r²SCAN+rVV10 run on a free-standing (001) film of 6 cation layers cut from antipolar orthorhombic (Pbca) HfO2, indexed on a 10.0 × 5.2 × 5.0 Å cell, at -3% biaxial strain, bare (remark: not checked against measurements; it may have no barrier to the lower form; only metastable) finished: E_surf (mean of both faces, relative to the equally strained crystal) = 2.2 J/m², formation energy from unstrained monoclinic (P21/c) bulk = 696.8 meV per cation, E_rel with respect to the lowest minimum located for this film = 30 meV per cation, absolute electrostatic potential energy difference between the vacuum regions on either side of the slab = 0.00 eV
r²SCAN+rVV10 run on a shorted capacitor of polar (Pca21) Hf0.5Zr0.5O2 (001) between Mo(110) electrodes, 8 cation planes thick, ordered alloy, bcc Mo strained to fit the film, abrupt single-domain model, polarization counted from cubic fluorite, with Hf in place of all the outermost cations at its top interface, polarized toward the top interface, at the interface that the polarization points away from (remark: not checked against measurements) finished: areal number density of film O to electrode Mo contacts = 18.9 per nm², shortest contact distance between film O and electrode Mo atoms = 2.07 angstrom, average O(film)–Mo(electrode) contact distance = 2.18 angstrom, areal number density of film Zr to electrode Mo contacts = 13.9 per nm², shortest contact distance between film Zr and electrode Mo atoms = 2.94 angstrom, average Zr(film)–Mo(electrode) contact distance = 3.40 angstrom
DFT-PBEsol run on cubic titanium mononitride in No. 225, adsorbed atomic O on the (100) surface, unreconstructed, with the step along [010], on the vicinal (501) surface with terraces 10.5 Å wide, one O per 8.4 Å of step, with O at the step, bonded to 1 N of the terrace, 1 Ti of the step's foot and 1 Ti of the terrace (remark: not checked against measurements; on a coarse k-mesh; may be a saddle) finished: relative energy ΔE with respect to the preferred site at the step = 3.24 eV
HSE06 ΔSCF on r²SCAN geometries run on gallium(III) arsenide, Ga_As-Ga_As complex, charge -2, atom: Ga with 4 Ga at 2.37 to 2.50 Å, part of the defect (remark: such values missed their lab check, which had only other elements; one k-point can split like atoms by about 0.3 eV; less sure, as charge may have moved towards the hole) finished: binding-energy shift of the Ga 2p photoemission peak from its position in the defect-free material = -1.65 eV
DFT-HSE06 run on 4H-carborundum, Cl_C-N_C complex, 4H polytype, charge -1, spin 1/2, on the hexagonal site of C and the hexagonal site of C, about C1 symmetry, nucleus: N with 3 Si at 1.75 to 1.78 Å, part of the defect, 3.54 Å from the atom with the most spin finished: principal component of A(¹⁴N) with the smallest absolute value = 1.11 MHz, ¹⁴N A-tensor eigenvalue of intermediate magnitude = 1.22 MHz, A(¹⁴N) principal value (largest in magnitude) = 1.41 MHz, part of the ¹⁴N hyperfine constant a_iso due to core-electron spin polarization = -0.04 MHz
rev-vdW-DF2 run on dissociation of adsorbed BH3 into adsorbed BH2 and H on I-precovered Mo(321) (6.3 I atoms per nm²), lateral cell area: 1.11 nm² (remark: not checked against measurements) finished: reaction energy at infinite separation of the adsorbed species = -0.56 eV
transition-state theory on RPBE with PBEsol's prefactor run on isolated Zr adatom at the A step of stepped Pd(111) (square microfacet) (remark: the same calculation in r2SCAN+rVV10 missed its lab check on barriers; the adatom is metastable, as it's lower once it enters or rearranges the surface; the slab's magnetism may be an artefact; only a scale, as the barrier is under 3 kT) finished: rate constant k(25 °C) per path for terrace hops = 2.6e+11 s⁻¹, rate constant k(100 °C) per path for terrace hops = 4.3e+11 s⁻¹, rate constant k(250 °C) per path for terrace hops = 7.5e+11 s⁻¹, rate constant k(400 °C) per path for terrace hops = 1e+12 s⁻¹
DFT-r2SCAN run on a-In–Ga–Zn–O with cation ratio In:Ga:Zn = 5:1:3, O atom (of a hydroxyl; neighbours Zn at 2.15 Å (which has 4 O), In at 2.22 Å (6 O), Zn at 2.33 Å (5 O); H at 0.968 Å; 0.97 Å from the defect) at interstitial H (charge -1; as a hydroxyl; nearest metals Zn at 2.5 Å, Zn at 2.8 Å, In at 2.8 Å, In at 2.8 Å and Zn at 2.8 Å) (remark: such values missed their lab check; a learned potential made the glass; it may ionize in a larger cell; metals trap two of the electrons, and in HSE06 such forms are almost never as stable as charge +1; includes a lasting rearrangement of the glass) finished: C_Q(¹⁷O) = -7.12 MHz, EFG tensor asymmetry = 0.04
r²SCAN + harmonic transition-state theory run on orthorhombic molybdenum mononitride in No. 62, interstitial fluorine diffusion, HF/H2 atmosphere with 1 bar of each gas, along the fastest direction [010], extrapolated from the dilute regime assuming no compound forms (remark: not checked against measurements; the defect's cell may have distorted, which slightly raises its energy; the small cell strains the saddle, raising its energy) finished: base-10 logarithm of the permeability in atoms per meter per second at 100 °C = -62.3, base-10 logarithm of the permeability in atoms per meter per second at 400 °C = -27.0, base-10 logarithm of the permeability in atoms per meter per second at 800 °C = -10.5
HSE06 on r²SCAN geometries run on In-Ga-O in the amorphous phase (In:Ga at. ratio 1:5), Ga atom (bonded to 4 O; 3.30 Å from the defect) at an O vacancy (charge 0; the missing O was bonded to 1 In and 2 Ga; nearest metals Ga at 1.6 Å, Ga at 2.1 Å, In at 2.2 Å, Ga at 3.0 Å and Ga at 3.3 Å) (remark: such values missed their lab check; a learned potential made the glass) finished: ⁷¹Ga QCC (C_Q) = 17.7 MHz
PBEsol ΔSCF on r²SCAN geometries run on gallium(III) nitride, Al_Ga-Be_Ga complex, charge -1, atom: Be with 4 N at 1.82 to 1.85 Å, part of the defect (remark: such values missed their lab check, which had only other elements) finished: Be 1s XPS chemical shift vs. Be on the Ga site (q = -1) = 0.06 eV
DD-r²SCAN run on theta-aluminium oxide, Hf_Al-V_Al complex, lowest formation energy configuration for each q (remark: not checked against measurements) finished: lowest principal elastic dipole moment at charge -2 and E_F = E_v (positive sign: defect expands the lattice) = -20.4 eV, intermediate principal value of the elastic dipole tensor (positive = expansive) for charge state -2, Fermi level at the VBM = 15.5 eV, P_max(q = -2, E_F = E_VBM), largest eigenvalue of the elastic dipole tensor (positive = expansion) = 21.6 eV
r²SCAN ΔSCF on r²SCAN+rVV10 geometries run on O(2×2)/Ru(0001) surface with hcp-site O at 1/4 ML coverage, N atom (bonded to 2 C and Hf, and to Ru of the surface; one of 2 alike) of intact adsorbed Hf(NEtMe)4, adsorption density 0.57 nm⁻² (remark: not checked against measurements) finished: core-level N 1s binding-energy shift (relative to N bonded to 2 C and Hf in gaseous Hf(NEtMe)4, after adding the adsorbate-free surface's work function) = 0.38 eV, initial-state part of the N 1s shift (relative to N bonded to 2 C and Hf in gaseous Hf(NEtMe)4, after adding the adsorbate-free surface's work function) = 2.67 eV, final-state (screening) part of the N 1s shift (relative to N bonded to 2 C and Hf in gaseous Hf(NEtMe)4, after adding the adsorbate-free surface's work function) = -2.29 eV
RPBE//rev-vdW-DF2 run on CCHCH2CCCHCHC* dissociation into CCH2CHC* and CCHCHC* on O-precovered Rh(211) (5.6 O/nm²), lateral cell area: 1.07 nm² (remark: the layer rearranges into a higher form than its reference, and a lower one may exist; the barrier may be too high, as the path starts above the reactants' lowest state; the saddle has no imaginary mode on a rigid slab; the surface itself rearranges; the search may have missed a lower arrangement of the layer) finished: E_a of the reverse step, with the products adsorbed apart as the reference = 1.60 eV
DFT-r2SCAN run on Gd-doped monoclinic Hf0.5Zr0.5O2 (P21/c) with Gd on 12.5% of cation sites and charge-compensating vacancies on 3.12% of O sites, epitaxial constraint: polar phase (001), biaxial strain -2%, orientation of lowest energy for this phase, 1 SQS, Hf14Zr14Gd4O62 (remark: not checked against measurements) finished: energy relative to the polar o-phase (Pca2_1) film = -11.3 meV per formula unit
DFT-r2SCAN run on cubic Mo3Al in No. 223, Cr3Si prototype, [110] tensile loading, all other stresses zero finished: bond distance r_Mo–Al (bond with the largest elongation, ε_tensile = 27.5%) = 3.328 angstrom
rev-vdW-DF2//r²SCAN+rVV10 run on (010) facet of YF3, reaction Y(OCH3)* + F* + Si(CH3)3(OCH3)(g) → Y(OCH3)2* + SiF(CH3)3(g) at a top Y atom (originally bonded to 8 F), A = 1.66 nm² per surface cell (remark: not checked against measurements) finished: reaction energy of the ligand uptake step = -0.01 eV
PBEsol on HSE06 geometries run on aluminium nitride, Be_Al-Ti_Al complex, charge +1, spin 1/2, about Cs symmetry, nucleus: Al with 4 N at 1.87 to 1.90 Å, 1.89 Å from the atom with the most spin, mean of 2 alike finished: ²⁷Al quadrupolar coupling constant = 4.62 MHz, site spin magnetisation (Voronoi-cell integration) = 0.000 electrons
RPBE on r²SCAN+rVV10 geometries run on Pt(111)/wz-Al0.67Sc0.33N(0001)/Pt(111) heterostructure under short-circuit conditions, 8 cation planes thick, ordered alloy with zigzag chains of the rarer cation, fcc Pt strained to fit the film, single domain, with 1/3 F added for each outermost cation at its top interface, polarized away from the top interface (remark: the same calculation in HSE06 missed its lab check; an interface reacted) finished: electron Schottky barrier height with polarization pointing away from the interface = 1.85 eV, electron Schottky barrier height with polarization pointing toward the interface = 1.97 eV, hole barrier Φ_h at the interface with negative bound polarization charge = 1.16 eV, Schottky barrier for holes Φ_Bp (P toward the contact) = 1.04 eV
HSE06-D3(BJ)//r²SCAN+rVV10 run on diamond(111), with one H on each top C atom, etch step (*C)3CH + CF3(g) → (*C)3C• + CHF3(g) (CF3• taking H), 0.88 nm² cell (remark: its k-points omit Γ, so the gap may be too wide) finished: computed energy gap E_g of the thin slab with its surface states prior to the reaction = 3.75 eV, slab HOMO energy vs. vacuum before the reaction step = -4.41 eV, vacuum-aligned LUMO level of the starting slab = -0.66 eV, computed band gap of the thin slab at the transition state, including surface states = 1.97 eV, computed thin-slab band gap including surface states after the reaction step and removal of any gaseous product = 3.02 eV, E_HOMO − E_vac of the slab (after the step, any gaseous product desorbed) = -4.52 eV
binary-encounter-Bethe (BEB) theory on G0W0 levels//ωB97X-D3(BJ) run on gaseous ZrF(NH2), name: amidofluorozirconium (remark: not checked against measurements; a ground state's spin is unsure) finished: Maxwellian electron-impact ionization rate coefficient at T_e = 2 eV = 1.3e-15 m³/s, Maxwellian electron-impact ionization rate coefficient at T_e = 3 eV = 6e-15 m³/s, Maxwellian electron-impact ionization rate coefficient at T_e = 5 eV = 2.4e-14 m³/s, Maxwellian electron-impact ionization rate coefficient at T_e = 10 eV = 8.8e-14 m³/s
DFT-r2SCAN run on tetragonal zirconium trialuminide in No. 139, (101) slab, D023 structure, 15.6 Å slab, relaxed in the 1×1 cell, cut between atomic planes 0.49 Å apart, with Al outermost on both sides finished: work function φ (the lower of its 2 distinct values) = 4.1 eV, work function φ (the higher of its 2 distinct values) = 4.7 eV
r²SCAN+rVV10 with HSE06 band edges run on cadmium(II) telluride, Zn_i, best-case growth conditions for incorporation, μ_Zn = -0.04 eV with the elemental standard state as zero (remark: a lower state may be missing; not checked against measurements) finished: energy of formation for net charge +2 with the electron chemical potential at the VBM = -0.52 eV, energy of formation for net charge +1 with the electron chemical potential at the VBM = 0.65 eV, energy of formation for net charge 0 with the electron chemical potential at the VBM = 1.81 eV, energy of defect formation with the Fermi level at the gap centre = 1.06 eV
r²SCAN+rVV10 run on β-ZrF4 (-111) surface, reaction Zr* + 4 F* + H2(g) → Zr vacancy + ZrHF3(g) + HF(g) at a top Zr atom (originally bonded to 6 F), A = 1.80 nm² per surface cell (remark: this method missed its lab check on which materials etch) finished: overall energy of reaction per atom etched = 5.00 eV
harmonic transition-state theory on rev-vdW-DF2 run on AlH3I* dissociating to AlH3* + I* on Al/Cu-terminated η2-CuAl(001) (b < c < a) (remark: this method missed its lab check on barriers) finished: log10 k_f(200 °C) in s⁻¹ = 8.3, log10 k_f(300 °C) in s⁻¹ = 9.0, log10 k_f(400 °C) in s⁻¹ = 9.5, lg(k_rev/s⁻¹) at 300 °C, site-normalised, unit coverages = 8.1
r²SCAN with HSE06 band edges run on cubic SrTiO3 in Pm-3m, Ce on Sr's site, with the pure elements as reservoirs (remark: not checked against measurements) finished: energy of defect formation with the Fermi level at the gap centre = -2.66 eV, favored charge state for the Fermi level at the gap center = 2 e
RPBE ΔSCF on r²SCAN+rVV10 geometries run on adsorbate-free Co (0001) facet, Hf atom (bonded to 10 C and 2 Cl, and to 2 Co of the surface) of intact adsorbed HfCp2Cl2, adsorption density 1.19 nm⁻² (remark: its lab check passed, but had no case like this; its calibration, in a metal, may not carry over; less sure for a transition metal in a compound) finished: Hf 4f7/2 core-level binding energy (CLBE, Fermi-level reference, aligned to one measured peak) = 16.30 eV
DFT-HSE06 run on aluminium antimonide, K_Al, Δμ_i = 0 for all elements, relative to the elemental phases (remark: not converged with the cell's size; not checked against measurements) finished: energy of formation for net charge 0 with the electron chemical potential at the VBM = 2.93 eV
DFT-r2SCAN run on an O vacancy with added 2 H near the interface of amorphous HfO2 on amorphous SiO2, 2.0 Å into the amorphous HfO2 from interface 1 (remark: one site in one model; not checked against measurements) finished: E_B (bound if positive) relative to 2 separate interstitial H atoms at 3.8 Å in a-HfO2, for E_F = E_CBM(a-HfO2) = -2.09 eV
rev-vdW-DF2 run on RhCl3 adsorbate on the RhAl(110) slab with mixed Al–Rh termination and a pre-existing adlayer of 4.9 C2H5 units per nm², lateral cell area: 1.01 nm² (remark: this method missed its lab check on clean surfaces) finished: ΔE_ads (negative for stable adsorption) = -3.36 eV
LC-ωPBE-D3(BJ)/SMD//B3LYP-D4 run on H3PO4 attack on cluster-modeled low-k organosilicate (Si(CH3)(OH)2-OSiH3) in water with Si-O bond rupture, extra explicit waters: 6, etchant: 1 M, mechanism: associative (remark: this method missed its lab check; a structure keeps a stray imaginary mode) finished: ΔG(separated reactants → intermediate adduct) at 25 °C = 68.0 kJ mol⁻¹
DFT-r2SCAN run on cubic cobalt monoaluminide in No. 221, Ar trapped at a vacancy of Al, Ar coordinated by 8 Co and 6 Al (remark: run without spin, though r2SCAN would give the crystal moments; rough, from a coarse k-mesh) finished: V_rel = 10.3 Å³